formula & space group & theory & remark & result \\
\hline
Fe2Pt3Ni2 & Cm & rMS-RPBEl & - & N(E) within ~0.2 eV of EF 0.841 states/eV per atom; spin polarization near EF -48.19 %; maximum local spin moment 3.062 μ_B \\
CrNiSn & F-43m & GGA-PBEsol & not the ground state & min. optical phonon freq. at Γ (imag. as negative) 190.4 cm^-1 \\